DFT results

Crystal & Symmetry & System & Theory & Remark & Result & experiment \\
\hline
Al$_4$Ga$_2$Sb$_5$As & R3, #146 & - & r2SCAN & - & hole conductivity effective mass (directional harmonic mean) 0.191 mₑ; maximum phonon frequency at Γ (simulation cell) 327.3 cm-1; energy relative to the composition-weighted average of Al$_2$GaSb$_3$ and Al$_2$GaAs$_3$ in their R3 forms 3.409 meV/atom & - \\
SrZn$_2$F$_6$ & C2/m, #12 & +2.4% biaxial strain parallel to (001) & r2SCAN & - & longest Zn bond length in the first coordination shell 2.117 angstrom; strain component in the direction normal to (001) -2.466 % & - \\
Ta$_2$Nb$_2$CN & Imm2, #44 & - & PET-OMat-S (machine-learned potential) & - & lowest zone-center optical phonon frequency (negative if imaginary) 120.5 cm-1 & - \\
LaScGe$_2$O$_7$ & C2, #5 & - & optB88-vdW & - & hole conductivity effective mass (directional harmonic mean) 1.862 mₑ & - \\
ordered AlSb$_{0.25}$As$_{0.75}$ & Pm$\bar{3}$m, #221 & - & HSE06 & - & bulk modulus 85 GPa & - \\
Al$_2$Se$_5$ & C2/m, #12 & under uniaxial strain of -2% in the [010] direction & SevenNet-0+D3(BJ) (machine-learned potential) & - & lowest zone-center optical phonon frequency (negative if imaginary) -107.0 cm-1 & - \\
La$_4$Ti$_2$MgZnN$_2$ & I4/mmm, #139 & - & MACE-MPA-0 (machine-learned potential) & - & lowest zone-center optical phonon frequency (negative if imaginary) -47.54 cm-1 & - \\
NbAuLi & Cmme, #67 & under 12 GPa & HISS & - & mean density of states in a window of roughly ±0.2 eV centred on E$_F$ 0.348 states/eV per atom & - \\
Ge$_5$Si$_2$C & P3m1, #156 & under uniaxial strain of -1.5% in the [11$\bar{2}$0] direction & PBEsol & - & lowest zone-center optical phonon frequency (negative if imaginary) 57.12 cm-1 & - \\
V$_6$CN$_2$ & P$\bar{3}$1m, #162 & - & r2SCAN & - & ΔH$_f$ -0.9 eV atom⁻¹ & - \\
Y$_3$PdAg$_2$ & P4/mmm, #123 & under 1.5 GPa & r2SCAN & - & a-axis length 3.544 angstrom; length of lattice vector c 10.79 angstrom; density 7.217 g cm⁻³; mean NN distance 3.066 angstrom; shortest Y–X distance (X in the first shell) 3.030 angstrom; longest Y bond length in the first coordination shell 3.691 angstrom & - \\
Y$_2$Ge$_2$O$_7$ & C2/m, #12 & +1% biaxial strain parallel to (001) & GW (G0W0@r2SCAN) & - & calculated smallest direct gap 6.392 eV & - \\
SnS$_2$ & Fd$\bar{3}$m, #227 & under uniaxial strain of -2.4% in the [001] direction & WC & - & calculated smallest direct gap 1.105 eV & unstrained SnS2 (CdI2 type, P-3m1): smallest direct gap 2.88 eV (single crystal, forbidden direct transitions, optical absorption) \\
ordered Si$_{1.75}$Ge$_{1.25}$P$_4$ & P1, #1 & - & N12 & doubtful & hole conductivity effective mass (directional harmonic mean) 1.466 mₑ & - \\
TiMnCoSn & F$\bar{4}$3m, #216 & +3% biaxial strain parallel to (001) & r2SCAN & - & density 8.188 g cm⁻³; mean NN distance 2.645 angstrom; shortest Mn–X distance (X in the first shell) 2.645 angstrom; longest Mn bond length in the first coordination shell 2.645 angstrom; strain component in the direction normal to (001) -1.865 % & - \\
SrSnTe$_2$ & R$\bar{3}$m, #166 & - & PET-OMat-S (machine-learned potential) & - & volume per atom 36 A^3/atom & - \\
HfCu$_2$In & Fm$\bar{3}$m, #225 & - & PBEsol & - & electronic MFP λ$_e$ (T = 300 K) 9.813 nm & - \\
ordered Al$_{1.5}$In$_{0.5}$S$_3$ & R3, #146 & - & r2SCAN & - & volume per atom 18 A^3/atom & - \\
Ag$_2$CdSiSeTe$_3$ & Cm, #8 & -2.4% biaxial strain parallel to (100) & HSE06 & - & lowest zone-center optical phonon frequency (negative if imaginary) 28.64 cm-1 & - \\
Ca$_4$Zn$_3$HgAs$_4$ & P1, #1 & - & PBEsol & doubtful & static dielectric constant ε$_0$ 21 & - \\
ordered W$_{0.5}$Mo$_{2.5}$Al & P$\bar{4}$m2, #115 & - & r2SCAN & - & phonon contribution to the basal-plane electrical resistivity at 300 K 22.00 uOhm cm; phonon contribution to the c-axis resistivity at 300 K 24.92 uOhm cm; EPC constant λ 0.359; electronic MFP λ$_e$ (T = 300 K) 6.514 nm & - \\
NiCu & R-3m & - & PBEsol & - & lowest zone-center optical phonon frequency (negative if imaginary) 95.83 cm-1 & - \\
Sc$_5$GaN$_6$ & Pmmm, #47 & lattice parameters set to Sc$_5$InN$_6$ values & HSE06 & - & mean NN distance 2.240 angstrom; average Ga-site bond length (6 nearest neighbors) 2.230 angstrom & - \\
Na2Li2HfO4 & C2/m & - & PBEsol & - & volume per atom 12 A^3/atom & - \\